crystal & space group & method & S-wave velocity of the polycrystalline material [km/s] & Θ$_D$ (elastic) [K] \\
\hline
AgBSSe & I2$_1$2$_1$2$_1$ & PBEsol & 2.079 & 271.7 \\